First-principles data

A neutral vacant Sn site (VSn) in HfSnPtSe6 in P3m1 (36-atom cell, chemical potentials of the pure elements) was studied in MACE-MPA-0+D3(BJ) (machine-learned potential), where its E_form equals 3.68 eV.
A S substitutional on Cl (SCl) in Ba2PCl in R-3m (on 1 of 7 sublattice sites) was studied in PET-OMat-S (machine-learned potential), where its substitution energy equals 1.24 eV.
Within r2SCAN, Cd2Zn2SiGeS8 in C2/m is found to have a theoretical energy gap of 0.40 eV.
Within r2SCAN, AlGaZnO4 in Imma is found to have a ΔHf of -2.45 eV per atom.
The (10-11) surface of CaAl2Si2-type BaCd2As2 in P-3m1 (13.9 Å film) was studied in SevenNet-l3i5+D3(BJ) (machine-learned potential), where its γ_surf equals 0.80 J/m2.
GaAl5As5P in Pmm2 was studied in PET-OMat-S (machine-learned potential), where its G_VRH equals 40.71 GPa, its VRH Young's modulus equals 101.8 GPa, its max. Γ phonon freq. (computed cell) equals 412.8 cm^-1, its enthalpy of mixing ΔH_mix from the Pmm2 end members GaAl5As6 and GaAl5P6 equals 1.486 meV atom⁻¹, its Hill-averaged Poisson ratio equals 0.251 and its empirically predicted hardness HV equals 6.147 GPa.
Within MACE-MPA-0 (machine-learned potential), Se substituting for N (next to 3 Si) in Ge3Si3N8 in R3 (1 in 16) is found to have a substitution energy of 2.82 eV.
Within PET-OMAD-S (machine-learned potential), In2GaSb3 in P3m1 is found to have a bulk modulus B0 of 43 GPa.